We ran DFT-PBE on ZrMoN2 (space group P-3m1) (+1.5% biaxial strain in the (11-20) plane) and found that its density of states N(E) averaged over approximately EF ± 0.2 eV is 0.317 states/eV per atom, its elastic strain energy is 9.177 meV atom⁻¹ and its average in-plane normal stress (+ tensile, − compressive) is 8.793 GPa.